Calculated properties

## beta-gallium oxide, Ag_{Ga}, charge -1, spin 1/2, on the Ga site with 6 O at a mean 2.00 Å, about C1 symmetry, nucleus: O with 2 Ga at 1.80 Å and 1 Ag at 2.08 Å, 2.08 Å from the atom with the most spin
DD-PBE0 on HSE06 geometries results
isotropic ¹⁷O hyperfine constant A_iso: -80.0 MHz
anisotropic part b of the ¹⁷O hyperfine interaction (A∥ = a_iso + 2b): -15.7 MHz
C_Q(¹⁷O): 7.08 MHz
N↑ − N↓ in the atom's Voronoi cell: 0.095 electrons

## a-SiO₂ functionalized with OH at 4.1 groups/nm², C atom (in a molecule with no bond to the surface; bonded to 3 H and C; C-C 1.50 Å; one of 2 alike) of intact adsorbed (2,4-dimethylpentadienyl)(ethylcyclopentadienyl)ruthenium, at a coverage of 0.69/nm²
HSE06 ΔSCF on r2SCAN+rVV10 geometries results
remark: not checked against measurements; one small patch, and a learned potential made the glass; the surface is metastable, as it has a lower form
core-level C 1s binding-energy shift (relative to C bonded to 3 H and C in gaseous Ru(EtCp)(dmpd), C-C 1.50 Å): 0.09 eV

## a shorted capacitor of polar (Pca21) Hf0.5Zr0.5O2 (111) between Ir(111) electrodes, 6 cation planes thick, ordered alloy, fcc Ir strained to fit the film, abrupt single-domain model, polarization counted from cubic fluorite, with 1 O removed for each outermost cation at its top interface
r2SCAN+rVV10 results
remark: not checked against measurements; such voltages were far off in lab checks, mostly with the wrong sign
built-in voltage (Φ_Bn,top − Φ_Bn,bottom)/q at D = 0: -0.62 V

## amorphous In-Ga oxide (In:Ga = 1:1), O atom (bonded to 3 Ga; 3.45 Å from the defect) at an O vacancy (charge +2; the missing O was bonded to 1 In and 2 Ga; nearest metals In at 2.2 Å, Ga at 2.4 Å, Ga at 2.8 Å, In at 2.9 Å and In at 3.4 Å)
r2SCAN meta-GGA results
remark: not checked against measurements; a learned potential made the glass; includes a lasting rearrangement of the glass; without the cell's charged background, about 0.2 eV higher per unit of positive charge; with the core hole its sign may differ
O 1s binding energy shift in the initial-state approximation, relative to the O mean in the pristine film: -0.42 eV
initial-state contribution to the O 1s binding energy shift, referenced to the same atom with no defect present: 0.07 eV

## cubic niobium (space group Im3̄m, No. 229), self-supporting film (orientation (110), thickness 3.99 nm), decomposed using atomic-sphere projections, conduction along [11̄1̄] at 300 K, film of 17 atomic planes
r2SCAN meta-GGA results
remark: a lower magnetic state may have been missed
relative contribution of atomic layer 7 from the top to the ballistic conductance: 6.1 %
relative contribution of atomic layer 8 from the top to the ballistic conductance: 6.2 %
relative contribution of atomic layer 9 from the top to the ballistic conductance: 6.2 %

## the aqueous cleavage of the Ge-O bond of GeF3-OSi(OH)3 (a cluster model of a silicate of Ge) by water, 3 further explicit waters, in pure water, associative path
r2SCAN-D4/SMD//B3LYP-D4 results
remark: this method missed its lab check
Gibbs free energy of the third intermediate (adduct) relative to the separated reactants at 25 °C: -49.3 kJ mol⁻¹
G(INT4, adduct) − G(separated reactants) at 25 °C: -32.0 kJ mol⁻¹
Gibbs energy of the fifth transition state relative to the separated reactants, Ge-O breaks and H transfer, 25 °C: -23.8 kJ mol⁻¹
ΔG(separated reactants → product complex) at 25 °C: -49.4 kJ mol⁻¹

## niobium on the nitrogen site in freestanding monolayer h-BN
HSE06 hybrid DFT results
remark: the same atoms are lower as another defect; the spin is unsure; such sites, shapes and spins missed their lab check
μ_spin, net, at charge 0: 2 μB

## Si–N bond cleavage in Si(CH₂SiH₃)(OH)₂-NHSiH₃ (a cluster model of SiCN) by H₂PO₄⁻ in aqueous solution, 1 M etchant, 3 more waters treated explicitly, associative channel
r2SCAN-D4/SMD//B3LYP-D4 results
remark: this method missed its lab check; in ωB97M-V/SMD it lies below a neighboring minimum, so is no barrier from that side
free energy of the second transition state (Si–N bond breaking) relative to the isolated reactants at 25 °C: 4.7 kJ mol⁻¹

## SiO2 on the polar faces of GaN, N vacancy (charge +3; 1.3 Å into the GaN from the interface at the Ga face (0001) of GaN; nearest its centre are O at 0.2 Å, Ga at 1.8 Å and Ga at 2.0 Å) in a stack
PBEsol on HSE06 geometries results
remark: atoms' shifts narrowly missed their lab check; one small model of the interface; includes a wider rearrangement of the stack; atoms move off their sites
defect-induced initial-state N 1s binding-energy shift for one atom 3.3 Å from the defect center (lower-valued of 2 site types at that distance): 0.87 eV
initial-state N 1s core-electron binding energy shift (ΔCEBE) induced by the defect on one atom lying 3.3 Å from its centre, the higher in value of 2 classes at that radius: 1.21 eV
defect-induced initial-state Ga 2p core-level shift for one atom 3.6 Å from the defect center: 1.52 eV

## germanium, P_{Ge}–C_{Ge} center, spin-polarized, total moment 0 μB at charge state +1 and 1 μB at charge state 0
HSE06 hybrid DFT results
remark: a lower electronic state was found; the pair isn't bound at some charges; from an extrapolated curve; such values missed their lab check
energy released on relaxing charge state 0 from the equilibrium geometry of charge state +1 to its own: 0.57 eV

## wurtzite ZnO with Zr on 4.17% of the cation sites and compensating vacancies on 4.17% of the cation sites, stress-free, one quasi-random Zn44Zr2O48 cell
HSE06 hybrid DFT results
remark: not checked against measurements
v_L along c at constant D: 5.38 km/s

## NH₃-assisted hydrolysis of the Si–N bond in the silicon nitride cluster model Si(NH₂)F₂-N(SiH₃)₂ in aqueous solution, extra explicit waters: 3, etchant: 1 M, mechanism: associative, path: alternative to the lowest found
LC-ωPBE-D3(BJ)/SMD//B3LYP-D4 results
remark: this method missed its lab check; ωB97M-V's Si-N barriers are far below those from measured etch rates
ΔG‡(25 °C, largest rise from reactants or any earlier minimum): 39.4 kJ mol⁻¹

## amorphous phase of In-Ga-Zn-O with 4:1:1 cation stoichiometry, O atom (neighbours In at 2.07 Å (which has 6 O), In at 2.16 Å (6 O), In at 2.23 Å (6 O), In at 2.41 Å (6 O)), pristine, quenched model 7
HSE06 ΔSCF on r2SCAN geometries results
remark: not checked against measurements; a learned potential made the glass
O 1s core-level binding energy shift relative to the O average in the defect-free film: -0.85 eV

## TS2 of H₂O₂-mediated oxidation of the Cd-S bond in the Cd(OH)(H₂O)₂-SH cluster (CdS model) in aqueous solution, 3 further explicit waters, etchant at 1 mol/L, multistep oxidation; at this point: S-O forms, Cd-S breaks, O-O breaks and H transfer
B3LYP-D4/C-PCM results
cadmium–sulfur separation along the bond to the leaving group: 2.598 Å
magnitude of the unstable-mode frequency: 444 cm⁻¹

## hexagonal titanium silicon carbide (space group P6₃/mmc, No. 194), rhodium diffusion via vacancies, occupying the Si lattice site, associated with a missing Si atom
optB86b-vdW on r2SCAN geometries results
remark: not checked against measurements
solute–vacancy binding energy (positive = attractive): -0.01 eV

## amorphous indium-gallium oxide (2:1 In:Ga), O atom (bonded to 3 In and 1 Ga; 3.99 Å from the defect) at an O vacancy (charge 0; the missing O was bonded to 3 In; nearest metals In at 1.7 Å, In at 2.0 Å, In at 2.2 Å, In at 3.2 Å and In at 3.3 Å)
r2SCAN meta-GGA results
remark: not checked against measurements; a learned potential made the glass; with the core hole its sign may differ
O 1s binding energy shift in the initial-state approximation, relative to the O mean in the pristine film: -0.13 eV
initial-state contribution to the O 1s binding energy shift, referenced to the same atom with no defect present: 0.06 eV

## the reaction Ru(cod)(CO)3* → Ru(cyclo[CCH2CH2CHCHCH2CH2CH])(CO)3* + H* on Ru(0001) precovered with 7.5 NH per nm², 1.59 nm² cell, cod: 1,5-cyclooctadiene
harmonic transition-state theory on optB88-vdW//rev-vdW-DF2 results
remark: the same calculation in rev-vdW-DF2 missed its lab check on clean surfaces' barriers; it may split as it lands; the layer has a lower arrangement that the search missed; the barrier may be too high, as the path starts above the reactants' lowest state; the saddle has no imaginary mode on a rigid slab; may be too fast, as any rise to the separated fragments isn't counted
log10 of the rate constant of the forward reaction in s⁻¹ at 200 °C: 2.2
log10 of the rate constant of the forward reaction in s⁻¹ at 300 °C: 4.1
log10 of the rate constant of the forward reaction in s⁻¹ at 400 °C: 5.4

## borophosphosilicate glass (Si₂₈B₆P₄O₇₅, B:P:Si = 3:2:14), reaction B-O + CH3OH → B-OCH3 + H-O of one molecule with one B-O bond, local environment of one typical 1.35 Å bond: 3 O around the attacked B, 1 B and 1 Si around the departing O, with a 149° bond angle at the latter
r2SCAN+rVV10 results
remark: the glass is a bond-switching model
theoretical band gap at Γ of the host cell before the molecule is added: 5.71 eV
theoretical Γ-point band gap of the supercell in the pre-reaction complex: 5.74 eV

## ZnInGaO4 (space group R3m), Sr on In's site, ordered model, charge -1, no free-carrier scattering, 1e20 defects/cm³, averaged over directions
PBEsol (partly with r2SCAN force constants) + T-matrix and Boltzmann transport results
remark: the same calculation in r2SCAN missed its lab check on dopants that give free carriers; the defect's scattering is probably a little low; the real, disordered material conducts heat much less well
lattice thermal conductivity at 300 K with defect scattering from force-constant changes only: 20.8 W/m·K

## product complex of the gas-phase abstraction Ru(chd)(CO)3 + O → Ru(cyclo[CH2CHCHCHCHCH])(CO)3 + OH, triplet; chd: 1,3-cyclohexadiene
ωB97X-D3(BJ) (ωB97X-V for some structures) results
S_rel (298 K, 1 bar, separated reactants as zero): -93.1 J/(mol K)

## Al4Sb3As (space group P-43m), Ge on Sb's site, an ordered alloy, with the pure elements as reservoirs
HSE06 hybrid DFT results
remark: not checked against measurements
E_form (E_F at midgap): 0.78 eV
lowest-formation-energy charge state at midgap: -1 e
charge-state 0 formation energy (E_F at the VB maximum): 1.26 eV
charge-state -1 formation energy (E_F at the VB maximum): 1.49 eV

## α-Al2O3 (space group R-3c), Be on Al's site, charge 0, spin 1/2, about C1 symmetry, nucleus: Be with 3 O at 1.59 to 1.61 Å, part of the defect, 2.74 Å from the atom with the most spin
PBEsol on HSE06 geometries results
isotropic part of the beryllium-9 hyperfine coupling tensor: 0.21 MHz
axial component b of the beryllium-9 hyperfine tensor (A∥ = A_iso + 2b): -0.31 MHz
C_Q(⁹Be): 1.89 MHz
N↑ − N↓ in the atom's Voronoi cell: -0.001 electrons

## the second transition state in the aqueous cleavage of the Si-Si bond of Si(OH)3-Si(SiH3)(GeH3)2 (a cluster model of SiGe) by water, 3 further explicit waters, in pure water, associative path; at this point: Si-Si breaks and H transfer
ωB97M-V/SMD//B3LYP-D4 results
bond order (Wiberg) of the Si–Si linkage to the departing fragment: 0.42
net atomic charge of the silicon centre from intrinsic atomic orbitals: 1.77 e
q_IAO(leaving Si): -0.40 e

## hexagonal molybdenum phosphide (space group P6̄m2, No. 187), WC-type crystal, [1̄21̄0] shear loading on (101̄0), cell otherwise free to relax
DFT (PBEsol) results
τ_true(γ = 1.4%): 1.64 GPa
τ_true(γ = 3.5%): 4.05 GPa
τ_true(γ = 7%): 7.81 GPa
τ_true(γ = 10.5%): 11.0 GPa
τ_true(γ = 14%): 13.6 GPa
τ_true(γ = 17.5%): 15.1 GPa

## Be-substituted rocksalt SrO (2 Be_Sr per 16-f.u. cell), stress-free crystal modeled by one SQS with P1̄ symmetry, pseudocubic lattice constants a ≤ b ≤ c
PBEsol on r2SCAN+rVV10 geometries results
remark: not checked against measurements
a-axis Born effective charge averaged over the O atoms: -2.31 e
average O Born charge Z* parallel to b: -2.31 e
average dynamical effective charge of oxygen in the c direction: -2.31 e

## pseudomorphic Al0.25Ga0.75N on GaN(0001), interstitial H (charge +1; 2.8 Å into the GaN from the interface at the N face (000-1) of GaN; nearest its centre are H at 0.0 Å, N at 1.0 Å and Ga at 2.0 Å) in a stack
PBEsol on HSE06 geometries results
remark: atoms' shifts narrowly missed their lab check; one small model of the interface; the alloy is an ordered stand-in
defect-induced initial-state N 1s core-level shift for one atom 1.0 Å from the defect center: 0.70 eV
defect-induced initial-state Ga 2p core-level shift for one atom 2.0 Å from the defect center: 1.17 eV
defect-induced Ga 2p core-level binding energy shift (initial-state approximation, mean of 3 atoms at 2.4 Å from the defect centre): 0.34 eV
defect-induced N 1s core-level binding energy shift (initial-state approximation, mean of 2 atoms at 2.6 Å from the defect centre): 0.58 eV
defect-induced initial-state N 1s core-level shift for one atom 2.7 Å from the defect center: 0.59 eV
defect-induced N 1s core-level binding energy shift (initial-state approximation, mean of 2 atoms at 3.2 Å from the defect centre): 0.32 eV

## indium phosphide, Ptᵢ, in the lowest-lying minimum on its diffusion path
r2SCAN meta-GGA results
remark: this method missed its lab check
relaxation volume ΔV_rel of the 0 charge state: 14.5 Å³

## monoclinic zirconia (space group P2₁/c, No. 14), N_{O}, O site surrounded by 3 Zr atoms averaging 2.09 Å away, m_tot(q = +5) = 0 μB, m_tot(q = +4) = 1 μB
HISS results
remark: it has rearranged away from the named sites; an unsure charge correction; such values missed their lab check
full width at half maximum of the emission band at 0 K for electron capture at charge +5: 0.65 eV

## Al₃Sc(111)/SiO₂(0001) coincidence interface (α-quartz, O-terminated), W on Sc site, 0.87 nm² of interface per solute atom, surface cell ratio 3:4, relative rotation 30°, residual SiO₂ strain 1.7% / 1.7%
r2SCAN meta-GGA results
remark: not checked against measurements; an idealized interface, with no sites tried inside the SiO2; the partner has distorted; a lower structure may exist; the conductor would break within itself first; the fracture surfaces are metastable; the bare oxygen-rich face may have a lower form
free-surface segregation energy from a substitutional site in bulk Al₃Sc (negative if bound), solute on the Al₃Sc fracture surface: -0.53 eV

## (Sc, Cl) co-doped rutile TiO₂ with 1 Sc replacing Ti and 1 Cl replacing O in 16 formula units, T = 0 K, single domain, strain fixed at the zero-stress geometry, most favorable configuration found, SG Cm, ideal rutile cell axes, a ≤ b
DFT (PBEsol) results
remark: the same calculation in r2SCAN+rVV10 missed its lab check; the rutile cell can't hold a distortion that may lower it; the cell is polar, so this may be a frozen ferroelectric's response; undoped rutile TiO2 comes out much too soft
dielectric constant along c between fields of ±1 MV/cm: 156
field-induced polarisation along c at 1 MV/cm, stiffer sense: 13.59 μC/cm²
stored energy density at 1 MV/cm along c (stiffer field polarity): 6.63 J/cm³
induced dipole moment per unit volume at 1 MV/cm along +c or −c, whichever is dielectrically softer: 13.88 μC/cm²
c-axis energy storage density (ESD) at 1 MV/cm for the softer polarity: 6.78 J/cm³

## gallium nitride, Sr_{Ga}, charge 0, spin 1/2, about Cs symmetry, nucleus: Ga with 4 N at 1.93 to 1.95 Å, 4.61 Å from the atom with the most spin, mean of 2 alike
PBEsol on HSE06 geometries results
⁶⁹Ga quadrupolar coupling constant C_Q: -4.15 MHz
N↑ − N↓ in the atom's Voronoi cell: 0.004 electrons

## F/Mo(111), F adlayer at 9.7 at./nm² (5 at./cell), energetically preferred site of the most weakly held atom, rest of the layer still on the surface
rev-vdW-DF2 results
ν_min(F) (lowest of 3 modes, fixed host): 116 cm⁻¹
F vib. freq. (fixed host, 2nd highest of 3 modes): 242 cm⁻¹
wavenumber ν̃ of the highest of three localised fluorine vibrations in a static lattice: 434 cm⁻¹